Computed values

| crystal | symmetry | case | theory | remark | result |
|---|---|---|---|---|---|
| Pt₃SeS₅ | Cm | isolated sheet, 1L nanosheet | r2SCAN+rVV10 | - | hole mass (harmonic mean over directions) 1.237 m_e |
| TiInAg₂CuSe₄ | P4̄2m | - | DFT-r2SCAN | doubtful: the cell and its end members may not have kept one structure | energy of mixing from Ag3InTiSe4 and Cu3InTiSe4 in the P-43m structure -22.33 meV/atom |
| HfPdAs | P-62m | - | DFT-r2SCAN | - | volume 17 Å³ per atom |
| Pt₂TaHfSi₂ | Pmn2₁ | - | AM05 | - | density of states within about 0.4 eV of the Fermi level 0.457 states/eV per atom |
| Ga₃InCu | P2₁/m | (010) slab, 3.9 Å slab | BEEF-vdW | doubtful | density of states within about 0.2 eV of the Fermi level 0.344 states/eV per atom |
| Ir₄BaSi₄ | I4/m | (001) slab, 4.1 Å slab | r2SCAN+SOC | doubtful | density of states within about 0.2 eV of the Fermi level 0.600 states/eV per atom |
| IrNaRb₂Cl₆ | I4/m | neutral Cl self-interstitial, 30-atom supercell | DFT-r2SCAN | - | net spin moment of the cell 1 μB; largest spin moment on one atom 0.203 μB |
| InPtMg | I4mm | (110) slab, 14.7 Å slab | optB88-vdW | - | work function 4.5 eV |